HSE06 on r2SCAN geometries gives Mn on Ga's site at the Ga core of the Frank partial of vacancy type in GaAs [F-43m] (Burgers vector 1/3⟨111⟩, line along ⟨110⟩, fault plane (111), lowest core structure found, one defect per 16.0 Å of line) (remark: not checked against measurements) a ground-state charge of the core-segregated defect with E_F at the middle of the band gap of -1 e, a most stable charge state in the bulk with the Fermi level at mid-gap of -1 e and an ε(0/-1) − E_VBM in the bulk of 0.09 eV.

HSE06 on r2SCAN geometries gives an interstitial Pt solute atom in hydrogenated amorphous silicon carbonitride SiCN:H (39% H) (electron chemical potential at midgap) (remark: not checked against measurements; the glass is a bond-switching model) a stable charge state q of 0.00 e.

HSE06 on r2SCAN geometries gives Si on P's site at the P core of the Lomer edge dislocation in GaP [F-43m] (Burgers vector 1/2⟨110⟩, line along ⟨110⟩, glide plane (001), core structure: 5/7 ring, one defect per 15.4 Å of line) (remark: not checked against measurements; the crystal between the cell's cores is strongly sheared) a ground-state charge of the core-segregated defect with E_F at the middle of the band gap of -1 e, a most stable charge state in the bulk with the Fermi level at mid-gap of -1 e and an ε(0/-1) − E_VBM in the bulk of 0.14 eV.

HSE06 on r2SCAN geometries predicts that Co on Al's site at the threading screw (c-type) dislocation in AlN [P63mc] (Burgers vector [0001], line along [0001], lowest core structure found, one defect per 10.0 Å of line) (remark: not checked against measurements) has a ground-state charge of the core-segregated defect with E_F at the middle of the band gap of -1 e, a most stable charge state in the bulk with the Fermi level at mid-gap of -1 e, a 0/-1 charge-state transition energy at the dislocation core, referenced to the bulk valence band edge of 2.68 eV, a -1/-2 charge-state transition energy at the dislocation core, referenced to the bulk valence band edge of 3.67 eV, an ε(+1/0) − E_VBM in the bulk of 0.56 eV and an ε(0/-1) − E_VBM in the bulk of 2.11 eV.